Computed values

a-In-Zn-O (cation ratio In:Zn = 5:1), Zn atom (neighbours O at 1.93, 1.95 and 1.95 Å; H at 1.71 Å; nearest metal In at 2.92 Å; 1.71 Å from the defect) at an O vacancy holding one H (charge +1; as H on metal; the missing O was bonded to 1 In and 2 Zn; nearest metals In at 1.8 Å, Zn at 2.1 Å, Zn at 2.7 Å, In at 3.6 Å and In at 3.6 Å) by DFT (r2SCAN) (remark: not checked against measurements; a learned potential made the glass; without the cell's charged background, about 0.2 eV higher per unit of positive charge; with the core hole its sign may differ) => initial-state Zn 1s binding-energy shift (relative to its element's mean in the defect-free film) 0.76 eV, initial-state Zn 1s binding-energy shift (relative to the same atom without the defect) 0.87 eV
reaction AlH(dmap)* → Al(dmap)* + H* on Al-terminated θ-CuAl2(001), dmap: 1-dimethylamino-2-propoxide by harmonic transition-state theory on optB88-vdW//rev-vdW-DF2 (remark: the same calculation in rev-vdW-DF2 missed its lab check on barriers; the saddle has no imaginary mode on a rigid slab; the surface itself rearranges) => log10 of the forward rate constant in s⁻¹ (200 °C) 6.9, log10 of the forward rate constant in s⁻¹ (300 °C) 7.9, log10 of the forward rate constant in s⁻¹ (400 °C) 8.6, log10 of the backward rate constant in s⁻¹ (300 °C, per site at unit coverages) 10.3
clean Mo(110), benzoic acid adsorbed, A = 1.12 nm² per cell by RPBE//r²SCAN+rVV10 (remark: not checked against measurements) => molecular adsorption energy (negative if bound) -1.50 eV
Si(110), with one H on each top Si atom, band of the antisymmetric Si-C stretch of CH3 bonded to Si (mixed with the rock of CH3 bonded to Si; one mode per cell) at the reacting site after the step Si-H* + SiMe3(NMe2) → Si-SiMe3* + HNMe2, 1.3 nm² cell by r²SCAN+rVV10 (remark: the product may have lower forms) => mean length of the stretching bonds 1.876 Å, Cartesian force constant between the bond's two atoms (along the bond) 13.8 eV/Å², share of the named motion in the band 49 %
a free-standing (001) film of 3 cation layers cut from polar orthorhombic (Pca21) HfO2, polar axis c, 1×2 cell, with 1 × (O²⁻ added on the positive face and O²⁻ taken off on the negative face) per 52 Å² cell by r²SCAN on r²SCAN+rVV10 geometries (remark: not checked against measurements; it may have no barrier to the lower form; only metastable) => surface energy (mean of both faces) 2.11 J/m², energy relative to the bulk monoclinic (P21/c) phase 1211.7 meV per cation, energy change from the bare film (per pair of charges put on the faces, negative if favorable) -2.145 eV, vacuum level at the polarization's positive face minus that at its negative face 0.77 eV
amorphous Ga2O3 (a-Ga2O3), O atom (bonded to 3 Ga at 1.81 to 1.97 Å), defect-free, melt-quenched sample 3 by r²SCAN with semicore states (remark: such values missed their lab check; a learned potential made the glass) => quadrupole coupling C_Q of ¹⁷O 5.33 MHz
gaseous Ni(CO)(NCMe), name: (acetonitrile)(carbonyl)nickel by ωB97M-V//ωB97X-D3(BJ) (remark: not checked against measurements) => adiabatic electron affinity 0.17 eV
process NbOBr(g) + e⁻ → NbO(g) + Br⁺(g) + 2e⁻ by CCSD(T)//ωB97X-D3(BJ) (remark: not checked against measurements; some of this molecule's thresholds have a large triples correction) => thermochemical threshold energy at 0 K 15.49 eV
gaseous SbFBr2, name: dibromofluoroantimony by binary-encounter-Bethe (BEB) theory on Hartree-Fock orbitals with an ωB97M-V threshold (remark: not checked against measurements) => total electron-impact ionization cross section at 100 eV 11.5 Å², total electron-impact ionization cross section at 200 eV 8.88 Å², total electron-impact ionization cross section at 500 eV 5.12 Å², total electron-impact ionization cross section at 1000 eV 3.08 Å²
amorphous silicon nitride with 20 at.% incorporated H (SiN:H, simulated as Si44N62H26), one N2 molecule, at one cell's bottleneck, in a ring of 6 Si and 6 N atoms, centred 1.52 Å from the nearest atom of the undisturbed glass, closest contact N to H 2.03 Å, at the transition state by r²SCAN+rVV10 (remark: the glass is a bond-switching model; for the intact gas, which may also react with the glass) => Bader charge of the molecule -0.16 e, bond length in the molecule 1.117 Å, largest displacement of an atom of the glass 2.72 Å, strain energy of the glass 1.25 eV
a-SiO2 (4.1 OH/nm²), reaction O-H* + SiH3(NiPr2) → O-SiH2(NiPr2)* + H2 (SiH3(NiPr2) = (diisopropylamino)silane), in-plane cell area 1.45 nm², pressure of the gas 10 Pa by transition-state theory on HSE06-D3(BJ)//r²SCAN+rVV10 (remark: r2SCAN+rVV10 missed its lab check on sticking probabilities; one patch of a glass that a learned potential made; the adsorbed and transition states count from slightly different forms of the surface; the slab has a lower form; with estimated vibrations) => log10 of the net rate per site in s⁻¹, ignoring competing reactions (150 °C) -10.4, log10 of the net rate per site in s⁻¹, ignoring competing reactions (250 °C) -8.9, log10 of the net rate per site in s⁻¹, ignoring competing reactions (350 °C) -7.9, log10 of the net rate per site in s⁻¹, ignoring competing reactions (450 °C) -7.2
alpha-Al2O3 (R-3c), defect pair of a substitutional carbon impurity at the aluminum site and the oxygen self-interstitial (C(Al)–O(i)), energetically preferred configuration in each charge state by DFT (r2SCAN) (remark: not checked against measurements) => relaxation volume (charge +1, Fermi level at the valence band top) 9.5 Å³, relaxation volume (charge +1, Fermi level at the conduction band bottom) 17.4 Å³, slope of the formation energy with tensile biaxial strain in the (001) plane (charge +1, Fermi level at the valence band top) -252 meV/%, slope of the formation energy with tensile strain under uniaxial stress along [100] (charge +1, Fermi level at the valence band top, minimum over orientations) -120 meV/%, slope of the formation energy with tensile strain under uniaxial stress along [100] (charge +1, Fermi level at the valence band top, maximum over orientations) -73 meV/%